CsGeBr2Cl(0 1 0) in Cm, No. 8 (16.0 Å slab) was studied in BLYP, where its VBM depth below vacuum equals 5.51 eV.

Within PBEsol+D3, a sheet of GeSiP2 in Cm, No. 8 (3 layers thick) (remark: doubtful) is found to have a VBM depth below vacuum of 4.85 eV.

The (11-20) surface of AlBAs2 in R3m (7.4 Å film) was studied in DFT (PBE), where its VBM depth below vacuum equals 5.11 eV.

A sheet of GeBi2Te4 in R-3m (2 layers) was studied in r2SCAN+rVV10, where its VBM depth below vacuum equals 5.10 eV.

Within DFT (PBEsol), a (0 0 1) slab of SnTe2 (tin ditelluride) in Pa-3, No. 205 (7.5 Å slab) is found to have a VBM depth below vacuum of 4.33 eV.

Within PBE+D3(BJ), zincblende gallium(III) phosphide(1 1 0) in F-43m, No. 216 (15.4 Å slab) is found to have a VBM depth below vacuum of 5.27 eV. In the lab, the (110) surface of GaP (F-43m) shows an ionisation energy of 5.98 eV (single crystal, (110) face, 1x1 surface).

tetragonal hafnium dioxide(1 0 0) (14.4 Å slab) was studied in vdW-DF-cx, where its VBM depth below vacuum equals 5.84 eV.

Within rSCAN, a sheet of PbBrI in R3m, No. 160 (3 layers thick) (remark: doubtful) is found to have a VBM depth below vacuum of 6.47 eV.